{"formula": "NaRaIrH6", "sg": "F-43m", "case": "neutral interstitial O, 36-atom simulation cell", "xc": "TASK", "net spin moment of the cell [μB]": 1.998, "largest spin moment on one atom [μB]": 1.268}
{"formula": "Rh2O3(II)-type Al2O3", "case": "Te substituting for Al, 6.25% Te-doped", "xc": "mTASK", "net spin moment of the cell [μB]": 0.995, "largest spin moment on one atom [μB]": 0.487}
{"formula": "Li2AgBiCl6", "sg": "R3", "case": "neutral Li self-interstitial, 30-atom simulation cell", "xc": "vdW-DF-cx", "net spin moment of the cell [μB]": 1, "largest spin moment on one atom [μB]": 0.704}
{"formula": "wolframite-type NiMoO4", "sg": "P2/c", "case": "Hf substituting for Ni, substituted fraction x = 1/4", "xc": "PBEsol", "remark": "not the ground state", "net spin moment of the cell [μB]": 4, "largest spin moment on one atom [μB]": 1.261}
{"formula": "K2PdF4", "sg": "P4/mmm", "case": "neutral vacant Pd site, 28-atom simulation cell", "xc": "r²SCAN+D3(BJ)", "net spin moment of the cell [μB]": 0.000, "largest spin moment on one atom [μB]": 0.306}
{"formula": "CaIrO3-type NaZnF3", "case": "neutral vacant F site (site 1 of 2), 30-atom simulation cell", "xc": "AM05", "remark": "doubtful", "net spin moment of the cell [μB]": 0.926}
{"formula": "YScInN3", "sg": "C2", "case": "Pb substituting for In (site 1 of 2), substituted fraction x = 1/6", "xc": "LDA", "remark": "doubtful", "net spin moment of the cell [μB]": 0.401, "largest spin moment on one atom [μB]": 0.079}
{"formula": "Pd9Ni2Te", "sg": "P4/mmm", "case": "neutral Te-on-Pd antisite defect (site 4 of 4), 24-atom simulation cell", "xc": "HSE12", "remark": "doubtful", "net spin moment of the cell [μB]": 7.298}
{"formula": "TeO3", "sg": "R-3c", "case": "Ga substituting for Te, 1 in 8", "xc": "r²SCAN", "net spin moment of the cell [μB]": 3, "largest spin moment on one atom [μB]": 0.401}
{"formula": "NbNi3Se4", "sg": "P-43m", "case": "Cu substituting for Ni, 1 in 12", "xc": "r²SCAN", "net spin moment of the cell [μB]": 10.99, "largest spin moment on one atom [μB]": 0.805}
{"formula": "InAl5P5Sb", "sg": "Cm", "case": "Ge substituting for P (site 2 of 5), substituted fraction x = 1/15", "xc": "PBEsol", "remark": "doubtful", "net spin moment of the cell [μB]": 0.181, "largest spin moment on one atom [μB]": 0.025}
{"formula": "MgTiF6", "sg": "Fm-3m", "case": "In substituting for Mg, substituted fraction x = 1/4", "xc": "PBEsol", "net spin moment of the cell [μB]": 1, "largest spin moment on one atom [μB]": 0.238}
{"formula": "Cd4STe3", "sg": "Pmn21", "case": "Sb substituting for Cd (site 3 of 3), 1 in 16", "xc": "r²SCAN", "net spin moment of the cell [μB]": 1, "largest spin moment on one atom [μB]": 0.369}
{"formula": "Na2YInI6", "sg": "R3", "case": "Cd substituting for Na (site 2 of 2), substituted fraction x = 1/6", "xc": "r²SCAN", "net spin moment of the cell [μB]": 1, "largest spin moment on one atom [μB]": 0.483}
{"formula": "alpha-cristobalite GeO2", "sg": "P41212", "case": "Sb substituting for Ge, 1 in 8", "xc": "OFR2", "net spin moment of the cell [μB]": 1, "largest spin moment on one atom [μB]": 0.224}
{"formula": "2H-NbSe2", "sg": "P63/mmc", "case": "Ti substituting for Nb, 1 in 8", "xc": "HSE06", "net spin moment of the cell [μB]": 5, "largest spin moment on one atom [μB]": 0.702, "spin polarisation near the Fermi level [%]": -43.82}
{"formula": "SrHgAs2O7", "sg": "P-1", "case": "N substituting for O (site 4 of 7), substituted fraction x = 1/28", "xc": "r²SCAN", "net spin moment of the cell [μB]": 1, "largest spin moment on one atom [μB]": 0.633}
{"formula": "monoclinic Y2O3", "sg": "C2/m", "case": "H substituting for O (site 5 of 5), substituted fraction x = 1/18", "xc": "r²SCAN", "net spin moment of the cell [μB]": 1, "largest spin moment on one atom [μB]": 0.039}
{"formula": "TiSiO4", "sg": "F-43m", "case": "neutral H interstitial, 24-atom cell", "xc": "PBEsol+SOC", "net spin moment of the cell [μB]": 1, "largest spin moment on one atom [μB]": 0.367, "largest orbital moment on one atom, in size [μB]": 0.000}
{"formula": "double perovskite Sr2AlTaO6", "sg": "Fm-3m", "case": "Sn substituting for Ta, substituted fraction x = 1/4", "xc": "vdW-DF-cx", "remark": "doubtful", "net spin moment of the cell [μB]": 0.001, "largest spin moment on one atom [μB]": 0.000}
{"formula": "W2VReS8", "sg": "Imm2", "case": "neutral Re-on-S antisite defect (site 4 of 4), 24-atom simulation cell", "xc": "PBEsol", "net spin moment of the cell [μB]": 3, "largest spin moment on one atom [μB]": 2.799}
{"formula": "YSi3", "sg": "I4/mmm", "case": "V substituting for Y (site 2 of 2), 1 in 8", "xc": "HSE06", "remark": "doubtful", "net spin moment of the cell [μB]": 2.684}
{"formula": "K6InTe4Cl", "sg": "P63mc", "case": "I substituting for Te (4-fold site), substituted fraction x = 1/8", "xc": "PBEsol", "remark": "doubtful: the moment doesn't fit the electron count, so bands are partly filled on this k-mesh", "net spin moment of the cell [μB]": 0.833, "largest spin moment on one atom [μB]": 0.196}
{"formula": "Li2CrO2F", "sg": "P-3m1", "case": "neutral O self-interstitial, 24-atom simulation cell", "xc": "PBEsol+SOC", "remark": "not the ground state", "net spin moment of the cell [μB]": 12, "largest spin moment on one atom [μB]": 2.804, "largest orbital moment on one atom, in size [μB]": 0.029}